formula	symmetry	case	method	result
LuAl	Pm-3m	-	SCAN+rVV10	formation enthalpy -0.4 eV per atom
chalcopyrite copper aluminum diselenide	I-42d	+1.5% strain applied along the [110] axis	LDA	strain energy per atom 1.229 meV/atom; σ (uniaxial, tension positive) 1.264 GPa
orthorhombic AuAgCu	Imm2	-	PBEsol	Poisson's ratio (Hill) 0.404; v_L (polycrystal) 3.753 km s⁻¹; transverse sound velocity v_t of the polycrystalline aggregate 1.506 km s⁻¹; θ_D from the mean sound velocity 205.6 K
tetragonal AuAlS₂	I-42d	-	PBEsol	lowest ω_opt(Γ) (< 0 if imaginary) -29.79 cm^-1